Calculations on hexagonal B1 Fe6 Ge1 Si1 in P6̄, hexagonal with r2SCAN-L (remark: doubtful: it includes the strain energy of another functional's geometry) yield an energy of mixing ΔE_mix (reference states: Fe₆BGe₂ and Fe₆BSi₂, both in space group P6̄2m) of -1.031 meV atom⁻¹.